First-principles data

Hf2MoRu (P4/mmm) / SevenNet-l3i5 (machine-learned potential) (remark: without LO-TO splitting) / highest-frequency Γ mode without LO–TO splitting: 160 cm^-1